Calculations on gaseous IrH(acac)(NH2)(CO) (acac: acetylacetonate) with ωB97X-D3(BJ) (remark: a species has a lower, rearranged form) yield a dipole moment of 2.98 D.
With ωB97X-D3(BJ), we obtain for gaseous MoCl(CO)2(NO) a dipole moment of 0.83 D.
With ωB97X-D3(BJ), we obtain for gaseous SiF(OSiH3)3 a dipole moment of 2.32 D.
With PBE0-D3(BJ), we obtain for gaseous SiMe3(nPr) a dipole moment of 0.02 D, an ε_HOMO of -7.80 eV, a computed E_gap (HOMO-LUMO) of 7.56 eV, an E_ZPE of 537.0 kJ mol⁻¹, a standard absolute molar entropy, 298 K of 433 J/(mol K) and a wavenumber of the strongest IR-active mode in the harmonic approximation of 857 cm-1.
With PBE0-D3(BJ), we obtain for gaseous Si(CH3)3(OC(CH3)(CHC(CH3)(O))) an electric dipole moment of 4.29 D, an ε_HOMO of -6.84 eV, a computed ΔE_HOMO-LUMO of 5.85 eV, a ZPVE of 587.0 kJ mol⁻¹ and a S⦵ at 298 K of 519 J/(mol K).
Calculations on an isolated Mg⁰–Rh⁰ atom pair (most stable electronic state found, plus sign indicates excess positive charge on the Rh side) with scalar-relativistic r2SCAN yield an electric dipole moment μ(r = 0.5 Å) of 2.09 D, an electric dipole moment μ(r = 0.6 Å) of 2.34 D, an electric dipole moment μ(r = 0.7 Å) of 1.06 D, an electric dipole moment μ(r = 0.8 Å) of 0.02 D, an electric dipole moment μ(r = 0.9 Å) of 0.91 D and an electric dipole moment μ(r = 1 Å) of 2.15 D.
With PBE0-D3(BJ), we obtain for gaseous Ge(allyl)2 a dipole moment of 0.66 D, an ε_HOMO of -6.04 eV, a computed E_gap (HOMO-LUMO) of 5.53 eV, an E_ZPE of 369.5 kJ mol⁻¹, a standard absolute molar entropy, 298 K of 387 J/(mol K) and a wavenumber of the strongest IR-active mode in the harmonic approximation of 1696 cm-1.
With PBE0-D3(BJ), we obtain for gaseous cyclo[C(CH2CH3)CH2CH2CH2CH] an electric dipole moment of 0.32 D, an ε_HOMO of -6.52 eV, a computed ΔE_HOMO-LUMO of 6.37 eV, a ZPVE of 455.7 kJ mol⁻¹ and a S⦵ at 298 K of 354 J/(mol K).
Calculations on gaseous GeO2 (name: germanium dioxide) with ωB97M-V without VV10//ωB97X-D3(BJ) yield a dipole moment of 0.01 D.
With PBE0-D3(BJ), we obtain for gaseous GePhCl3 a dipole moment of 3.66 D, an ε_HOMO of -8.01 eV, a computed E_gap (HOMO-LUMO) of 6.60 eV, an E_ZPE of 250.6 kJ mol⁻¹, a standard absolute molar entropy, 298 K of 442 J/(mol K) and a wavenumber of the strongest IR-active mode in the harmonic approximation of 434 cm-1.
With PBE0-D3(BJ), we obtain for gaseous WBr4 an electric dipole moment of 0.00 D, an ε_HOMO of -6.43 eV, a computed ΔE_HOMO-LUMO of 3.37 eV, a ZPVE of 8.4 kJ mol⁻¹ and a S⦵ at 298 K of 412 J/(mol K).
With PBE0-D3(BJ), we obtain for gaseous SbMeCl2 a dipole moment of 3.07 D, an ε_HOMO of -7.67 eV, a computed E_gap (HOMO-LUMO) of 6.06 eV, an E_ZPE of 101.0 kJ mol⁻¹, a standard absolute molar entropy, 298 K of 353 J/(mol K) and a wavenumber of the strongest IR-active mode in the harmonic approximation of 353 cm-1.
Calculations on gaseous CF3SH (name: trifluoromethanethiol) with ωB97M-V without VV10//ωB97X-D3(BJ) yield a dipole moment of 1.53 D.
Calculations on gaseous Ta(NtBu)(OMe)3 with PBE0-D3(BJ) yield a dipole moment of 1.02 D, an ε_HOMO of -6.88 eV, a computed E_gap (HOMO-LUMO) of 6.56 eV, an E_ZPE of 661.1 kJ mol⁻¹, a standard absolute molar entropy, 298 K of 572 J/(mol K) and a wavenumber of the strongest IR-active mode in the harmonic approximation of 1168 cm-1.
Calculations on gaseous Hf(NMe2)3(O2CH) with PBE0-D3(BJ) yield a dipole moment of 0.52 D, an ε_HOMO of -6.05 eV, a computed E_gap (HOMO-LUMO) of 5.61 eV, an E_ZPE of 703.5 kJ mol⁻¹, a standard absolute molar entropy, 298 K of 602 J/(mol K) and a wavenumber of the strongest IR-active mode in the harmonic approximation of 2969 cm-1.
With ωB97M-V without VV10//ωB97X-D3(BJ), we obtain for gaseous Mo(MeCp) (name: (methylcyclopentadienyl)molybdenum) a dipole moment of 1.14 D.
Calculations on gaseous [ZrEt4]2 with PBE0-D3(BJ) yield a dipole moment of 1.67 D, an ε_HOMO of -6.15 eV, a computed E_gap (HOMO-LUMO) of 5.04 eV, an E_ZPE of 1342.3 kJ mol⁻¹, a standard absolute molar entropy, 298 K of 829 J/(mol K) and a wavenumber of the strongest IR-active mode in the harmonic approximation of 3017 cm-1.
Calculations on an isolated B⁰–Lu⁰ atom pair (most stable electronic state found, plus sign indicates excess positive charge on the Lu side) with scalar-relativistic r2SCAN yield an electric dipole moment μ(r = 0.45 Å) of 0.56 D, an electric dipole moment μ(r = 0.5 Å) of 0.71 D, an electric dipole moment μ(r = 0.6 Å) of 1.33 D, an electric dipole moment μ(r = 0.7 Å) of 2.19 D, an electric dipole moment μ(r = 0.8 Å) of 3.02 D and an electric dipole moment μ(r = 0.9 Å) of 3.76 D.
With ωB97M-V without VV10//ωB97X-D3(BJ), we obtain for gaseous WCl2Br3 (name: tribromodichlorotungsten) a dipole moment of 0.64 D.
Calculations on gaseous RuI(CO)3 (name: tricarbonyliodoruthenium) with ωB97M-V without VV10//ωB97X-D3(BJ) yield a dipole moment of 3.16 D.
With ωB97X-D3(BJ), we obtain for gaseous Mo(OSi(OSiH3)3)(NH2)F4 a dipole moment of 4.20 D.
Calculations on an isolated Tc⁰–Ba⁰ atom pair (most stable electronic state found, plus sign indicates excess positive charge on the Ba side) with scalar-relativistic r2SCAN yield an electric dipole moment μ(r = 1.4 Å) of 0.18 D, an electric dipole moment μ(r = 1.5 Å) of 0.38 D, an electric dipole moment μ(r = 1.6 Å) of 0.71 D, an electric dipole moment μ(r = 1.8 Å) of 1.64 D, an electric dipole moment μ(r = 2 Å) of 2.74 D and an electric dipole moment μ(r = 2.2 Å) of 5.95 D.
Calculations on gaseous Fe(C4H6)(CO)3 (C4H6 has SMILES C=CC=C) (from the crystal with space group P212121) with rev-vdW-DF2 yield a dipole moment of 3.01 D, a lowest harmonic frequency of 67 cm-1 and a mean r(Fe–C) of 1.949 Å.
With PBE0-D3(BJ), we obtain for gaseous Zr(NMe2)4(PMe3) a dipole moment of 3.66 D, an ε_HOMO of -5.10 eV, a computed E_gap (HOMO-LUMO) of 4.73 eV, an E_ZPE of 1150.6 kJ mol⁻¹, a standard absolute molar entropy, 298 K of 762 J/(mol K) and a wavenumber of the strongest IR-active mode in the harmonic approximation of 2947 cm-1.
Calculations on gaseous [In(NH2)]2 with PBE0-D3(BJ) yield a dipole moment of 1.37 D, an ε_HOMO of -5.11 eV, a computed E_gap (HOMO-LUMO) of 3.62 eV, an E_ZPE of 131.4 kJ mol⁻¹, a standard absolute molar entropy, 298 K of 358 J/(mol K) and a wavenumber of the strongest IR-active mode in the harmonic approximation of 322 cm-1.
With PBE0-D3(BJ), we obtain for gaseous TaCl4I a dipole moment of 0.46 D, an ε_HOMO of -8.07 eV, a computed E_gap (HOMO-LUMO) of 4.35 eV, an E_ZPE of 15.4 kJ mol⁻¹, a standard absolute molar entropy, 298 K of 425 J/(mol K) and a wavenumber of the strongest IR-active mode in the harmonic approximation of 369 cm-1.
With PBE0-D3(BJ), we obtain for gaseous MoOI3 an electric dipole moment of 0.97 D, an ε_HOMO of -6.76 eV, a computed ΔE_HOMO-LUMO of 2.51 eV, a ZPVE of 13.7 kJ mol⁻¹ and a S⦵ at 298 K of 422 J/(mol K).
Calculations on an isolated Pd⁰–Pt⁰ atom pair (most stable electronic state found, plus sign indicates excess positive charge on the Pt side) with scalar-relativistic r2SCAN yield an electric dipole moment μ(r = 0.4 Å) of 0.01 D, an electric dipole moment μ(r = 0.45 Å) of -0.08 D, an electric dipole moment μ(r = 0.5 Å) of -0.84 D, an electric dipole moment μ(r = 0.6 Å) of -0.05 D, an electric dipole moment μ(r = 0.7 Å) of -0.66 D and an electric dipole moment μ(r = 0.8 Å) of -0.55 D.
With ωB97M-V without VV10//ωB97X-D3(BJ), we obtain for gaseous Ga(allyl)2 (name: bis(allyl)gallium) a dipole moment of 0.10 D.
Calculations on gaseous Sb(SH) (name: (sulfanyl)antimony) with ωB97M-V without VV10//ωB97X-D3(BJ) yield a dipole moment of 1.22 D.
With PBE0-D3(BJ), we obtain for gaseous Rh(C2H4)2(acac) (acac: acetylacetonate) an electric dipole moment of 1.60 D, an ε_HOMO of -5.96 eV, a computed ΔE_HOMO-LUMO of 4.79 eV, a ZPVE of 585.3 kJ mol⁻¹ and a S⦵ at 298 K of 488 J/(mol K).
Calculations on gaseous IrH2Cl(CO)2 with ωB97X-D3(BJ) yield a dipole moment of 3.16 D.